compound, space group, case, method, remark, result
Ba2AgBi, Fm-3m, electrons, r2SCAN + spin-orbit coupling, "The undoped crystal's own electrons and holes change the coefficient by 10 μV/K or more up to 10¹⁸ per cm³ at 300 K, up to 10¹⁹ at 600 K and up to 10²⁰ at 900 K, and the second set's often at heavier doping and lower temperature too. Those values hang on the gap, and on giving electrons and holes the same relaxation time. r2SCAN usually makes a gap too narrow. HSE06 gives these bands a gap of 0.23 eV", maximum power factor divided by relaxation time at room temperature 20 ×10¹⁰ W/(m K² s); maximum power factor divided by relaxation time at 600 K 46 ×10¹⁰ W/(m K² s); maximum power factor divided by relaxation time at 900 K 65 ×10¹⁰ W/(m K² s)
Sr2AlSiP, P21/m, holes, r2SCAN + spin-orbit coupling, "The undoped crystal's own electrons and holes change the coefficient by 10 μV/K or more up to 10¹⁸ per cm³ at 600 K and up to 10¹⁹ at 900 K, and the second set's often at heavier doping and lower temperature too. Those values hang on the gap, and on giving electrons and holes the same relaxation time. r2SCAN usually makes a gap too narrow. HSE06 gives these bands a gap of 0.73 eV", thermopower at 900 K for a doping level of 1e+18 cm⁻³ 75 μV/K; thermopower at 900 K for a doping level of 1e+19 cm⁻³ 198 μV/K; thermopower at 900 K for a doping level of 1e+20 cm⁻³ 190 μV/K; thermopower at 900 K for a doping level of 1e+21 cm⁻³ 60 μV/K
BaS3O9, P2_1, -, r²SCAN, signs depend on the cell's orientation, r22 (ionic) 1.60 pm/V; r32 (ionic) -2.15 pm/V; r43 (ionic) -1.29 pm/V; r61 (ionic) 1.24 pm/V; r12 (ionic) 0.53 pm/V; r41 (ionic) -0.77 pm/V
β-gallium monosulfide, -, electrons in the conduction band, r2SCAN + spin-orbit coupling, -, maximum power factor divided by relaxation time at room temperature 16 ×10¹⁰ W/(m K² s); maximum power factor divided by relaxation time at 600 K 45 ×10¹⁰ W/(m K² s); maximum power factor divided by relaxation time at 900 K 83 ×10¹⁰ W/(m K² s)
Na3MoO4Cl, P4/nmm, -, r²SCAN, -, vibrational Helmholtz energy A_vib at 50 K 55 meV/atom; vibrational Helmholtz energy A_vib at 100 K 52 meV/atom; vibrational Helmholtz energy A_vib at 200 K 38 meV/atom; vibrational Helmholtz energy A_vib at 298 K 15 meV/atom; vibrational Helmholtz energy A_vib at 600 K -94 meV/atom; vibrational Helmholtz energy A_vib at 1000 K -294 meV/atom
Hf3NiPd3As4, Pm, at 600 K, r²SCAN, -, median free path of the heat carriers 19 nm; median v_g (heat carriers) 2.2 km s⁻¹; median phonon scattering time for heat-carrying modes 7.6 ps
Ba2Sb2O2Se3, C2/m, electrons in the conduction band, r2SCAN + spin-orbit coupling, "The undoped crystal's own electrons and holes change the coefficient by 10 μV/K or more up to 10¹⁸ per cm³ at 900 K, and the second set's often at heavier doping and lower temperature too. Those values hang on the gap, and on giving electrons and holes the same relaxation time. r2SCAN usually makes a gap too narrow. HSE06 gives these bands a gap of 1.39 eV", thermopower at room temperature for a doping level of 1e+18 cm⁻³ -568 μV/K; thermopower at room temperature for a doping level of 1e+19 cm⁻³ -369 μV/K; thermopower at room temperature for a doping level of 1e+20 cm⁻³ -172 μV/K; thermopower at room temperature for a doping level of 1e+21 cm⁻³ -12 μV/K
magnesium tin nitride, Pna2_1, -, r²SCAN, -, E above hull 0.0 meV/atom; cohesive energy of the solid 4.14 eV/atom; mass per unit volume 5.10 g/cm^3; formation energy per atom including spin-orbit coupling -0.497 eV/atom